La₃B₂N₃ [P2/m] by r2SCAN → bulk modulus K 109 GPa
Ag5In2Cl12 [C2/m] by r2SCAN → bulk modulus K 27 GPa